Relaxed structures from a DFT study of CH2CHCH2 adsorbed on N/Ti-terminated TiN(100)

They can include metastable forms and reference structures, such as a clean host or a free molecule. Learned potentials proposed many of the starting structures, and made any amorphous part.

A slab (C3H5N48Ti48), relaxed in rev-vdW-DF2 with the first 48 atoms held:
104
Lattice="10.7848 0 0 -4.148 9.9552 0 0 0 22.5" pbc="T T F"
N 0.01 0 6
Ti 2.084 0.415 6
N 4.158 0.83 6
Ti 6.232 1.244 6
N 8.306 1.659 6
Ti -0.405 2.074 6
N 1.669 2.489 6
Ti 3.743 2.904 6
N 5.817 3.318 6
Ti 7.891 3.733 6
N -0.82 4.148 6
Ti 1.254 4.563 6
N 3.328 4.978 6
Ti 5.402 5.392 6
N 7.476 5.807 6
Ti -1.234 6.222 6
N 0.84 6.637 6
Ti 2.914 7.052 6
N 4.988 7.466 6
Ti 7.062 7.881 6
N -1.649 8.296 6
Ti 0.425 8.711 6
N 2.499 9.126 6
Ti 4.573 9.54 6
Ti 0.01 0 8.115
N 2.084 0.415 8.115
Ti 4.158 0.83 8.115
N 6.232 1.244 8.115
Ti 8.306 1.659 8.115
N -0.405 2.074 8.115
Ti 1.669 2.489 8.115
N 3.743 2.904 8.115
Ti 5.817 3.318 8.115
N 7.891 3.733 8.115
Ti -0.82 4.148 8.115
N 1.254 4.563 8.115
Ti 3.328 4.978 8.115
N 5.402 5.392 8.115
Ti 7.476 5.807 8.115
N -1.234 6.222 8.115
Ti 0.84 6.637 8.115
N 2.914 7.052 8.115
Ti 4.988 7.466 8.115
N 7.062 7.881 8.115
Ti -1.649 8.296 8.115
N 0.425 8.711 8.115
Ti 2.499 9.126 8.115
N 4.573 9.54 8.115
N 0.016 0 10.243
Ti 2.109 0.398 10.227
Ti 6.211 1.239 10.229
N 8.302 1.657 10.242
Ti -0.402 2.072 10.22
N 1.671 2.483 10.244
Ti 3.747 2.88 10.229
N 5.817 3.317 10.247
Ti 7.894 3.731 10.222
N -0.819 4.152 10.242
Ti 1.254 4.562 10.217
N 3.329 4.972 10.241
Ti 5.401 5.393 10.222
N 7.477 5.807 10.246
Ti -1.237 6.243 10.229
N 0.838 6.642 10.243
Ti 2.911 7.053 10.217
N 4.992 7.468 10.241
Ti 7.084 7.886 10.229
Ti 0.398 8.729 10.232
N 2.493 9.125 10.243
Ti 4.573 9.54 10.217
N 4.157 0.83 10.255
N -1.65 8.296 10.254
Ti 0.007 0 12.231
Ti 8.309 1.659 12.233
Ti 1.668 2.491 12.231
Ti 5.817 3.316 12.24
Ti -0.818 4.145 12.233
Ti 3.328 4.979 12.232
Ti 7.478 5.808 12.24
Ti 0.842 6.63 12.23
Ti 4.986 7.466 12.232
Ti 2.505 9.125 12.23
N 2.067 0.425 12.336
N 0.448 8.695 12.335
Ti 4.155 0.827 12.382
N 6.241 1.243 12.385
N -0.405 2.074 12.385
N 3.741 2.915 12.374
N 7.892 3.732 12.387
N 1.255 4.561 12.382
N 5.403 5.391 12.385
N -1.231 6.214 12.385
N 2.915 7.05 12.384
N 7.05 7.878 12.373
Ti -1.65 8.298 12.379
N 4.574 9.54 12.382
C 3.873 0.737 14.769
C -1.693 8.591 14.77
H 3.025 1.415 14.914
H -2.64 9.122 14.909
C -0.498 9.312 14.892
H 0.407 8.701 15.009
H 4.834 1.128 15.113
H -1.696 7.551 15.11

A slab (C3H5N48Ti48), relaxed in rev-vdW-DF2 with the first 48 atoms held:
104
Lattice="10.7848 0 0 -4.148 9.9552 0 0 0 22.5" pbc="T T F"
N 0.01 0 6
Ti 2.084 0.415 6
N 4.158 0.83 6
Ti 6.232 1.244 6
N 8.306 1.659 6
Ti -0.405 2.074 6
N 1.669 2.489 6
Ti 3.743 2.904 6
N 5.817 3.318 6
Ti 7.891 3.733 6
N -0.82 4.148 6
Ti 1.254 4.563 6
N 3.328 4.978 6
Ti 5.402 5.392 6
N 7.476 5.807 6
Ti -1.234 6.222 6
N 0.84 6.637 6
Ti 2.914 7.052 6
N 4.988 7.466 6
Ti 7.062 7.881 6
N -1.649 8.296 6
Ti 0.425 8.711 6
N 2.499 9.126 6
Ti 4.573 9.54 6
Ti 0.01 0 8.115
N 2.084 0.415 8.115
Ti 4.158 0.83 8.115
N 6.232 1.244 8.115
Ti 8.306 1.659 8.115
N -0.405 2.074 8.115
Ti 1.669 2.489 8.115
N 3.743 2.904 8.115
Ti 5.817 3.318 8.115
N 7.891 3.733 8.115
Ti -0.82 4.148 8.115
N 1.254 4.563 8.115
Ti 3.328 4.978 8.115
N 5.402 5.392 8.115
Ti 7.476 5.807 8.115
N -1.234 6.222 8.115
Ti 0.84 6.637 8.115
N 2.914 7.052 8.115
Ti 4.988 7.466 8.115
N 7.062 7.881 8.115
Ti -1.649 8.296 8.115
N 0.425 8.711 8.115
Ti 2.499 9.126 8.115
N 4.573 9.54 8.115
N 0.014 0.001 10.234
Ti 2.089 0.417 10.216
N 4.164 0.831 10.242
Ti 6.25 1.247 10.229
Ti -0.426 2.074 10.23
N 1.667 2.489 10.243
Ti 3.749 2.906 10.223
N 5.82 3.321 10.249
Ti 7.891 3.721 10.233
N -0.823 4.146 10.249
Ti 1.253 4.562 10.223
N 3.33 4.979 10.248
Ti 5.402 5.407 10.232
Ti -1.243 6.217 10.224
N 0.841 6.636 10.245
Ti 2.933 7.056 10.23
Ti 7.043 7.874 10.23
N -1.652 8.295 10.242
Ti 0.429 8.712 10.221
N 2.497 9.125 10.236
Ti 4.572 9.54 10.2
N 8.307 1.657 10.264
N 7.472 5.804 10.25
N 4.988 7.47 10.264
Ti 0.026 0.003 12.22
Ti 4.159 0.828 12.233
Ti 1.672 2.49 12.234
Ti 5.824 3.314 12.243
Ti -0.829 4.14 12.245
Ti 3.334 4.981 12.242
Ti 7.466 5.817 12.246
Ti 0.838 6.636 12.234
Ti -1.647 8.298 12.233
Ti 2.49 9.123 12.237
N 4.592 9.545 12.224
N 2.089 0.416 12.38
N 6.221 1.241 12.374
Ti 8.305 1.61 12.365
N -0.392 2.07 12.382
N 3.743 2.906 12.386
N 7.888 3.73 12.398
N 1.253 4.562 12.388
N 5.399 5.395 12.397
N -1.237 6.22 12.386
N 2.9 7.051 12.375
Ti 4.966 7.511 12.359
N 7.071 7.889 12.382
N 0.421 8.709 12.386
C 8.387 0.826 14.787
C 4.73 8.291 14.804
H 2.812 9.204 14.884
C 3.899 9.419 14.855
H 9.419 1.113 15.019
H 5.796 8.416 15.027
H 7.626 1.551 15.093
H 4.302 7.328 15.098
